Computed values

| Formula | System | Functional | Remark | Stable charge state q for E<sub>F</sub> anywhere in the InAs band gap [e] |
|---|---|---|---|---|
| an O vacancy near the interface of Al2O3 on In-terminated InAs(001) | 4.5 Å into the amorphous Al2O3 from interface 2, the lower cation-terminated (001) face of InAs against Al2O3, at a site bonded to 3 Al | r²SCAN | one site in one model; shallow levels aren't counted; includes a wider rearrangement of the stack; a nearby site is lower; a lower state of another sort isn't counted; a lower structure may be missing | 2 |